| formula | symmetry | case | theory | energy relative to the unstrained cell [meV/atom] | mean in-plane stress, positive in tension [GPa] |
|---|---|---|---|---|---|
| calcium bismuth oxide (CaBi₂O₆) | P3̄1m | under biaxial strain of +1% in the (101̄0) plane | PET-MAD-S 1.6+D3(BJ) (machine-learned potential) | 1.250 | 1.347 |